When Si on In's site next to a vacancy of In in zinc-blende InP (space group F-43m) (charge -2, Cs symmetry) is calculated with r2SCAN meta-GGA (remark: further local modes may be missing), the average Si–P bond length (4 bonds of the defect Si, 64-site supercell, single k-point) is 2.311 angstrom and the net μ_spin is 0 Bohr magnetons.